First-principles data

MgLa₂Rh₃Ge₄ (space group P-4m2), neutral Rh-site vacancy (5-fold site), 30 atoms per supercell, pure elements as reference
functional: PET-MAD-S 1.6 (machine-learned potential)
defect formation energy: 1.47 eV

Hf₄AlP (space group I422), (100) slab, d_slab = 6.5 Å
functional: DFT-PBEsol
specific surface energy: 2.52 J m⁻²